Simulation summary

substitutional N on the O site near the amorphous Al2O3/bixbyite In2O3(001) interface, distance to interface 1: 7.2 Å, bixbyite In2O3 side
functional: HSE06
remark: one site in one model; this method missed its lab check
E(+2/0) − E_V in bixbyite In2O3: 1.59 eV
E(0/-1) − E_V in bixbyite In2O3: 1.88 eV